According to DD-RSH-CAM, a Ni-on-W substitution in tungstenite (tungsten disulfide) (P63/mmc) (remark: a lower state may be missing; this method missed its lab check) has a lowest stable charge of -2 e.

At the r2SCAN+rVV10 level, a full inhibitor layer of benzotriazole (bound by benzotriazole + OH* → C6H4N3* + H2O) on amorphous HfO2 surface bearing 6.7 OH groups per nm² (grafting density 4.2 molecules/nm², 1.19 nm² simulation cell) (remark: this method missed its lab check on layers' densities and losses; one patch of a glass that a learned potential made) shows a mean reaction energy per molecule of -0.38 eV and a reaction energy of putting back the most weakly held molecule of -0.11 eV.

According to scalar-relativistic CCSD(T), the rubidium–strontium neutral-atom pair in isolation (lowest electronic state found, relative to the separated-atom limit) (remark: not checked against measurements) has an interaction energy (0.3 Å apart) of 8923.5 eV, an interaction energy (0.35 Å apart) of 5993.9 eV, an interaction energy (0.5 Å apart) of 2239.9 eV, an interaction energy (0.6 Å apart) of 1204.3 eV, an interaction energy (0.7 Å apart) of 709.3 eV and an interaction energy (0.8 Å apart) of 451.5 eV.

At the ωB97M-V//ωB97X-D3(BJ) level, the oxidative addition reaction CuI + NH3 → CuH(NH2)I in the gas phase (remark: this method missed its lab check on activation energies) shows an activation enthalpy at 298 K (from separated reactants, triplet path) of 288.0 kJ/mol.

According to r2SCAN+rVV10, a C atom (in C3H9Si; bonded to 3 H and Si; one of 3 alike) of reacted SiHMe3 (split into C3H9FSi (with F from the slab, with no bond to the surface) and H (on Si)) on Si(100)-(2×1):F with F–Si–Si–F dimers (at a coverage of 0.85/nm²) (remark: other products may be lower) has a bond length C-H of 1.09 Å, a bond length C-Si of 1.85 Å and a height above the adsorbate-free surface's top heavy atom of 2.8 Å.

According to r²SCAN, an O-O dimer formed by self-trapped holes (peroxide, defect charge +2) in an amorphous oxide with cation ratio In:Ga:Zn = 4:2:3 (avg. of sites at the VB top) (remark: a learned potential made the glass; not checked against measurements, and a related check on crystals missed) has a transition level below conduction band (+2/0) of 1.26 eV and a transition level above valence band (+2/0) of -0.16 eV.

At the r²SCAN level, a vacancy–H defect pair (V_N–H_i) in β-silicon nitride (P63/m) (charge state +2, at the N site with 3 Si neighbors at 1.73 Å) (remark: such values missed their lab check) shows an initial-state N 1s binding-energy shift from the perfect crystal (one atom 2.7 Å from the defect's centre) of 1.25 eV, an initial-state N 1s binding-energy shift from the perfect crystal (mean over 2 atoms 2.8 Å from the defect's centre, the 4th highest in value of 4 sorts there) of 1.15 eV, an initial-state N 1s binding-energy shift from the perfect crystal (mean over 2 atoms 2.8 Å from the defect's centre, the 3rd highest in value of 4 sorts there) of 1.24 eV, an initial-state N 1s binding-energy shift from the perfect crystal (mean over 2 atoms 2.8 Å from the defect's centre, the 2nd highest in value of 4 sorts there) of 1.33 eV, an initial-state N 1s binding-energy shift from the perfect crystal (one atom 2.8 Å from the defect's centre, the highest in value of 4 sorts there) of 1.44 eV and an initial-state N 1s binding-energy shift from the perfect crystal (mean over 2 atoms 3.0 Å from the defect's centre, the lower in value of 2 sorts there) of 1.61 eV.

At the r²SCAN level, an O atom (bonded to 4 In; 2.46 Å from the defect) at an O vacancy holding one H (charge +1; as H on metal; the missing O was bonded to 3 In and 1 Zn; nearest metals Zn at 2.1 Å, In at 2.1 Å, In at 2.6 Å, In at 2.8 Å and Ga at 3.0 Å) in a-InGaZnO4 (remark: not checked against measurements; a learned potential made the glass; the structure isn't a minimum in HSE06; without the cell's charged background, about 0.2 eV higher per unit of positive charge; with the core hole its sign may differ) shows an initial-state O 1s binding-energy shift (relative to its element's mean in the defect-free film) of 0.53 eV and an initial-state O 1s binding-energy shift (relative to the same atom without the defect) of 0.24 eV.

According to r2SCAN+rVV10, the band of the umbrella of SiH3 bonded to Ge (2 modes per cell) at the reacting site after the step Si2H6(g) → SiH3* + SiH3* (at the two atoms of one dimer (bare Ge and bare Ge)) on otherwise H-covered Ge(001)-2×1 (2.6 nm² cell) (remark: the product may have lower forms) has a harmonic wavenumber (intensity-weighted mean) of 851 cm-1 and a harmonic wavenumber with D in place of H of 630 cm-1.

According to transition-state theory on rev-vdW-DF2//r2SCAN+rVV10, MoCl5 adsorbed on a full inhibitor layer of C6H6 (bound by C6H6 → C6H5* + ½ H2; 2.7 per nm²) on clean W(110) (1.48 nm² supercell) (remark: not checked against measurements; each molecule is taken to wait as the bound ion; it binds more strongly between the inhibitors; the adsorbed precursor is ionized, so this holds only at about one per cell; with estimated vibrations) has a Arrhenius activation energy of molecular desorption (400 °C) of 1.30 eV, a log10 of the rate constant of molecular desorption in s⁻¹ (250 °C) of 4.3, a log10 of the rate constant of molecular desorption in s⁻¹ (400 °C) of 7.1 and a log10 of the rate constant of molecular desorption in s⁻¹ (550 °C) of 8.9.

At the PBEsol ΔSCF on r2SCAN+rVV10 geometries level, a B atom (bonded to 4 H and B) of intact adsorbed B2H6 on bare RuAl(110) (coverage 1.00 per nm²) (remark: its lab check passed, but had no case like this; at best metastable, as a reacted form is lower; a charge-transfer final state, so the main line may lie higher) shows a core-level B 1s binding energy (from the Fermi level, calibrated to one measured line) of 189.63 eV.

At the r2SCAN on r2SCAN+rVV10 geometries level, 2H-MoS2:P (P63/mmc, [P] = 7.7×10²⁰ cm⁻³, 2.08% of S sites) (bulk layered structure, periodically repeated neutral impurities, r2SCAN+rVV10 lattice of the pure host, spin-orbit coupling not included) (remark: the same calculation in HSE06 missed its lab check) shows an optical effective mass of the holes of 0.901 m_e and a unscreened plasma energy of 1.08 eV.

At the r2SCAN ΔSCF on r2SCAN+rVV10 geometries level, a Cl atom (bonded to Mo, and to Ir of the surface; Cl-Mo 2.82 Å, Cl-surface Ir 2.36 Å) of intact adsorbed MoOCl4 on clean Ir(111) (at a coverage of 0.98/nm²) (remark: its lab check passed, but had no case like this; partly dissociated, with a bond stretched by over 18%; at best metastable, as a reacted form is lower) shows a core-level Cl 2p3/2 binding energy (from the Fermi level, calibrated to one measured line) of 197.54 eV.

At the ωB97M-V//r2SCAN+rVV10 level, Mo(CO)6 adsorbed on a full inhibitor layer of methanethiol (bound by MeSH + OH* → CH3S* + H2O; 4.5 per nm²) on amorphous Al2O3 surface bearing 7.2 OH groups per nm² (1.11 nm² supercell) (remark: not checked against measurements; includes a rearrangement of the surface; one patch of a glass that a learned potential made; the slab has a lower form) shows a molecular adsorption energy (negative if bound) of -0.76 eV.

At the RPBE level, delta-AuSn (P63/mmc) (remark: not checked against measurements) shows a ballistic conductance per area (across the (0001) plane) of 0.642 ×10¹⁵ S/m², a ballistic conductance per area (across the (10-10) plane) of 0.677 ×10¹⁵ S/m², a ballistic conductance per area (across the (11-20) plane) of 0.691 ×10¹⁵ S/m², a ballistic conductance per area (across the (10-11) plane) of 0.647 ×10¹⁵ S/m² and a ballistic conductance per area (mean over all planes) of 0.651 ×10¹⁵ S/m².

According to r2SCAN+rVV10, a shorted capacitor of polar (Pca21) Hf0.5Zr0.5O2 (001) between Mo(110) electrodes (8 cation planes thick, ordered alloy, bcc Mo strained to fit the film, abrupt single-domain model, polarization counted from cubic fluorite, polarized from bottom to top, with one O vacancy in the outermost layer at the top interface, one per 79 Å², neutral cell) (remark: not checked against measurements) has a distance from the emptied site to the nearest Zr (after relaxation) of 2.23 Å, a distance from the emptied site to the nearest O (after relaxation) of 2.12 Å, a distance from the emptied site to the nearest Mo (after relaxation) of 2.08 Å and a distance from the emptied site to the nearest Hf (after relaxation) of 2.37 Å.